Computed values

| Formula | Symmetry | System | Method | Remark | Result | experiment |
|---|---|---|---|---|---|---|
| ScGaAlInO₆ | R3, no. 146 | Zn_Al, on 1 of 4 sublattice sites | HSEsol | - | theoretical largest gap near E_F 4.245 eV; theoretical energy separation between the highest filled and lowest empty states 0.000 eV; total magnetization of the cell 1 μB; largest local magnetic moment (spin contribution) 0.150 μB | - |
| Ge₂N₂O | Cm, no. 8 | neutral V_O, 30 atoms per supercell | HSE06@PBE | - | theoretical largest gap near E_F 3.990 eV; theoretical energy separation between the highest filled and lowest empty states 3.990 eV | - |
| BaPbAl4Te8 | P422 | - | HSE06 | - | theoretical largest gap near E_F 2.290 eV; theoretical energy separation between the highest filled and lowest empty states 2.290 eV | - |
| willemite-II Si3N4 | I-43d | neutral N vacancy, 28-atom cell | PBEsol | - | theoretical largest gap near E_F 1.845 eV; theoretical energy separation between the highest filled and lowest empty states 0.000 eV | undoped Si3N4 (amorphous): band gap 5.0 eV (approximate value) |
| MgCd₂Se₃ | P2₁, no. 4 | Sb_Mg, on 1 of 4 sublattice sites | PBEsol | doubtful: the moment doesn't fit the electron count, so bands are partly filled on this k-mesh | theoretical largest gap near E_F 0.535 eV; theoretical energy separation between the highest filled and lowest empty states 0.000 eV | - |
| In₈Se₅S₃ | Pm, no. 6 | - | optB88-vdW | - | theoretical largest gap near E_F 0.413 eV; theoretical energy separation between the highest filled and lowest empty states 0.413 eV | - |
| rock-salt barium telluride | - | Bi_Te, on 1 of 16 sublattice sites | PBEsol | - | theoretical largest gap near E_F 0.987 eV; theoretical energy separation between the highest filled and lowest empty states 0.000 eV | - |
| Hf₂GeSiO₈ | I4̄, no. 82 | - | HSE06@PBE | - | theoretical largest gap near E_F 6.340 eV; theoretical energy separation between the highest filled and lowest empty states 6.340 eV | - |